Computed values

Calculations on Al₅Ga₃Sb₈ (No. 160) with PET-OMAD-S (machine-learned potential) yield a C44 of 24.71 GPa, a Voigt-Reuss-Hill Poisson ratio ν_VRH of 0.254, a Vickers hardness predicted by an empirical model of 4.236 GPa, a polycrystalline longitudinal elastic wave velocity vl of 4.239 km s⁻¹, a shear sound speed (polycrystalline) of 2.435 km s⁻¹ and an elastic Debye temperature θD of 262.3 K.
With MACE-MPA-0 (machine-learned potential), we obtain for GaNaSiO₄ (No. 82) a C44 of 38.12 GPa, a Voigt-Reuss-Hill Poisson ratio ν_VRH of 0.267, a polycrystalline longitudinal elastic wave velocity vl of 5.350 km s⁻¹, a shear sound speed (polycrystalline) of 3.015 km s⁻¹ and an elastic Debye temperature θD of 412.2 K.
With GGA-PBEsol, we obtain for AlYScMg (No. 216) a C44 of 68.02 GPa, a Voigt-Reuss-Hill Poisson ratio ν_VRH of 0.237, a polycrystalline longitudinal elastic wave velocity vl of 5.772 km s⁻¹, a shear sound speed (polycrystalline) of 3.390 km s⁻¹ and an elastic Debye temperature θD of 398.1 K.
With PET-MAD-S 1.6 (machine-learned potential), we obtain for InPt₂Sc (No. 123) a C44 of 52.34 GPa and a Voigt-Reuss-Hill Poisson ratio ν_VRH of 0.388.
With PET-MAD-S 1.6 (machine-learned potential), we obtain for Ga₂ZnCuBa (No. 119) a C44 of 29.54 GPa, a Voigt-Reuss-Hill Poisson ratio ν_VRH of 0.294, a polycrystalline longitudinal elastic wave velocity vl of 3.639 km s⁻¹, a shear sound speed (polycrystalline) of 1.966 km s⁻¹ and an elastic Debye temperature θD of 236.9 K.
Calculations on BiPbCu (No. 216) with HSE yield a C44 of 9.98 GPa, a Voigt-Reuss-Hill Poisson ratio ν_VRH of 0.358, a polycrystalline longitudinal elastic wave velocity vl of 2.799 km s⁻¹, a shear sound speed (polycrystalline) of 1.316 km s⁻¹ and an elastic Debye temperature θD of 148.9 K.
Calculations on Zn₂Cd₂SeTe₃ (No. 160) with PET-OMAD-S (machine-learned potential) yield a C44 of 15.24 GPa, a Voigt-Reuss-Hill Poisson ratio ν_VRH of 0.330, a polycrystalline longitudinal elastic wave velocity vl of 3.496 km s⁻¹, a shear sound speed (polycrystalline) of 1.762 km s⁻¹ and an elastic Debye temperature θD of 190.2 K.
Calculations on MgCa₂NAs (No. 123) with DFT-LDA yield a C44 of 68.08 GPa, a Voigt-Reuss-Hill Poisson ratio ν_VRH of 0.175, a polycrystalline longitudinal elastic wave velocity vl of 6.899 km s⁻¹, a shear sound speed (polycrystalline) of 4.328 km s⁻¹ and an elastic Debye temperature θD of 537.8 K.
With r²SCAN, we obtain for HgAg₂SiTe₄ (No. 121) a C44 of 20.16 GPa, a highest Γ-point phonon frequency of the simulation cell of 343.6 cm-1, a Voigt-Reuss-Hill Poisson ratio ν_VRH of 0.353, a polycrystalline longitudinal elastic wave velocity vl of 3.188 km s⁻¹, a shear sound speed (polycrystalline) of 1.518 km s⁻¹ and an elastic Debye temperature θD of 160.9 K.
With MACE-MPA-0 (machine-learned potential), we obtain for ScBaLiP₂ (No. 119) a C44 of 16.50 GPa, a Voigt-Reuss-Hill Poisson ratio ν_VRH of 0.289, a polycrystalline longitudinal elastic wave velocity vl of 4.801 km s⁻¹, a shear sound speed (polycrystalline) of 2.616 km s⁻¹ and an elastic Debye temperature θD of 303.5 K.
With GGA-PBEsol, we obtain for Cd₂YLa (No. 225) a C44 of 33.46 GPa, a direction-averaged Drude plasma frequency of 2.934 eV, a ρ0λ averaged over transport directions of 14.67 10⁻¹⁶ Ω m², a Voigt-Reuss-Hill Poisson ratio ν_VRH of 0.340, a polycrystalline longitudinal elastic wave velocity vl of 3.428 km s⁻¹ and a shear sound speed (polycrystalline) of 1.690 km s⁻¹.
Calculations on FeRuBaSe₆ (No. 149) with r²SCAN (remark: doubtful: it relaxed to a cell whose proportions differ from the given one's by over 8%) yield a C44 of 0.55 GPa and a highest spin moment of any atom of 2.921 μ_B.
With MACE-MPA-0 (machine-learned potential), we obtain for CaPd2PSi (I4mm) a C44 of 45.12 GPa, a Voigt-Reuss-Hill Poisson ratio ν_VRH of 0.328, a polycrystalline longitudinal elastic wave velocity vl of 5.005 km s⁻¹, a shear sound speed (polycrystalline) of 2.532 km s⁻¹ and an elastic Debye temperature θD of 326.7 K.
With PET-OMat-S (machine-learned potential), we obtain for Hf2ZrAl6 (P6/mmm) a C44 of 77.72 GPa, a Voigt-Reuss-Hill Poisson ratio ν_VRH of 0.268, a polycrystalline longitudinal elastic wave velocity vl of 5.472 km s⁻¹, a shear sound speed (polycrystalline) of 3.082 km s⁻¹ and an elastic Debye temperature θD of 390.9 K.
With PET-OMat-S (machine-learned potential), we obtain for ZnTi₃ (No. 194) a C44 of 50.38 GPa, a Voigt-Reuss-Hill Poisson ratio ν_VRH of 0.302, a polycrystalline longitudinal elastic wave velocity vl of 5.589 km s⁻¹, a shear sound speed (polycrystalline) of 2.976 km s⁻¹ and an elastic Debye temperature θD of 390.1 K.
With GGA-PBEsol, we obtain for GaSr₂O₄ (No. 139) a C44 of 34.39 GPa, a Voigt-Reuss-Hill Poisson ratio ν_VRH of 0.337, a polycrystalline longitudinal elastic wave velocity vl of 5.581 km s⁻¹, a shear sound speed (polycrystalline) of 2.770 km s⁻¹ and an elastic Debye temperature θD of 389.7 K.